DFT results

Task: estimate the r2SCAN+rVV10 result for Ba2SnTe4 in #11.
Answer: E_form -1.28 eV/atom

Task: estimate the r2SCAN result for a (100)-oriented Ca8Hf3GeO16 surface in #11.
Answer: IP 5.82 eV

Q: What does r2SCAN give for reidite (zirconium silicate) in #88?
A: The D_calc is 5.15 g/cm3, the E_compound − E_competing phases is 69 meV per atom and the atomisation energy per atom is 6.97 eV/atom.
When it is measured, the density is 5.16 g/cm³ (reidite, scheelite type).

Q: What does r2SCAN give for Sc8In23MoS48 in #146?
A: The elastic shear modulus is 31 GPa and the Young's modulus is 82 GPa.

Task: estimate the r2SCAN result for a (02-21)-oriented Pb4CuV3O12 surface in #147.
Answer: surface energy 0.31 J m⁻²

Q: What does r2SCAN give for a (10-1)-oriented MgNiIr5CdB2 surface in #10 (slab: large)?
A: The H2O adsorption energy (r2SCAN) is -0.80 eV, the NH3 adsorption energy (r2SCAN) is -1.24 eV and the E_ads(H2O) − E_ads(NH3) (r2SCAN) is 0.44 eV.

Q: What does DD-r2SCANH with spin-orbit coupling give for Ca3LaH9 in #156?
A: The excess of the smallest direct bandgap over the fundamental bandgap at the DD-r2SCANH level is 0.36 eV.

Q: What does HSE06 give for Be2SnSiAs4 in I-4?
A: The calculated E_g (direct) is 1.69 eV.

Task: estimate the r2SCAN result for Na2Ta3B8 in #166.
Answer: bulk modulus B_0 122 GPa

Q: What does r2SCANh give for NiTc2O8 in #147?
A: The calculated band gap is 3.75 eV.

Q: What does r2SCAN give for YNbO4 in I41/amd?
A: The D_calc is 4.67 g/cm3, the E_compound − E_competing phases is 121 meV per atom and the atomisation energy per atom is 6.99 eV/atom.
When YNbO4 (C2/c) is measured, the density is 5.52 g/cm³.

Q: What does r2SCAN give for Fe3NiAl4 in #123?
A: The largest local moment is 2.50 μ_B, the μ_0M_s is 0.26 T, the magnitude of the spin polarization at the Fermi level is 6 % and the E(lowest non-FM order) − E(FM) is -65 meV per magnetic atom.

Task: estimate the r2SCAN result for W35C37 in #8.
Answer: E_form -0.07 eV/atom

Q: What does r2SCAN give for Cr2Te4O11 in #14?
A: The elastic shear modulus is 36 GPa and the Young's modulus is 90 GPa.

Q: What does the study of doping limits (r2SCAN+rVV10, against HSE06's band edges) give for AgZnSeBr in #29?
A: The p-type doping limit above the VBM is 0.36 eV, the depth of the n-type pinning level below the bottom of the conduction band is 1.09 eV and the lower of the n-type and p-type doping limits is 0.36 eV.

Q: What does r2SCAN give for a (001)-oriented Zr2Ge3 surface in #59?
A: The work function φ is 5.19 eV.

Task: estimate the learned potential, on a structure that it relaxed and DFT didn't result for a (110)-oriented CoRuAlSi surface in #216.
Answer: E_ads(H) from an ML potential on its own relaxed geometry without DFT relaxation -0.48 eV

Task: estimate the r2SCANh result for Zn2InTi2TaO10 in #57.
Answer: D_calc 5.80 g/cm3 and E_compound − E_competing phases 60 meV per atom

Q: What does r2SCAN give for Ca2Pd2Ge3 in #63?
A: The average energy of a set of vacancies is 1.25 eV.

Q: What does r2SCAN+rVV10 give for HgCd2Te3 in #9?
A: The bulk modulus B_0 is 43 GPa.

Task: estimate the r2SCAN result for Na5Ir4O12 in #2.
Answer: cell volume per atom 12.1 Å3/atom

Task: estimate the r2SCAN result for the (110) surface of Rb3GdSc2O6 in I-42d (remark: perhaps lowered by a distortion).
Answer: surface energy 0.88 J m⁻²

Q: What does an optimally tuned hybrid (PBE-based, with a spin-orbit correction) give for YCu2ScS4 in #10?
A: The calculated E_g,dir − E_g,fund (OT hybrid functional) is 0.35 eV.

Task: estimate the r2SCAN+rVV10 result for Sn3V4O16 in #12.
Answer: electron self-trapping energy 0.42 eV, self-trapped electron level depth 1.16 eV and V-centered electron polaron level depth 1.16 eV